Calculated properties

V_N defect in the interface region of SiO2 on GaN(1-100), d_int = 0.5 Å in GaN (interface #1), 1NN shell: 3 Ga, 1 Si
functional: HSE06
remark: one site in one model; one charge is only metastable; this method missed its lab check
transition level above valence band of amorphous SiO2 (-2/-3): 5.55 eV
transition level below conduction band of amorphous SiO2 (-2/-3): 1.92 eV

H interstitial near the SiO2/Si(001) interface (model 2), 1.3 Å into the Si from interface 1, bonded to 2 Si at charge +1, bonded to 1 Si at charge -1
functional: HSE06
remark: one site in one model; this method missed its lab check
transition level above valence band of amorphous SiO2 (0/-1): 4.65 eV
transition level below conduction band of amorphous SiO2 (0/-1): 2.82 eV

C on Si's site near the interface of nitrided SiO2 on the polar faces of 4H-SiC, 3.2 Å into the 4H-SiC from interface 1, the Si face, (0001), of 4H-SiC against nitrided SiO2, at a site bonded to 4 C
functional: HSE06
remark: one site in one model; this method missed its lab check
transition level above valence band of amorphous SiO2 (0/-1): 5.26 eV
transition level below conduction band of amorphous SiO2 (0/-1): 2.21 eV

near-interfacial V_O in an amorphous La2O3/SiO2 bilayer, both layers amorphous, site in the amorphous SiO2 film, 6.0 Å off interface 1, CN = 2 (Si)
functional: HSE06
remark: one site in one model; a metastable level; this method missed its lab check
transition level above valence band of amorphous SiO2 (-1/-2): 6.31 eV
transition level below conduction band of amorphous SiO2 (-1/-2): 1.16 eV